Simulation summary

Calculations on Sn2ClF3 (No. 198) with DFT-r2SCAN yield a volumetric mass density of 4.57 g/cm³, an energy above the convex hull of competing phases of -16 meV atom⁻¹ and an energy of cohesion of 3.86 eV atom⁻¹.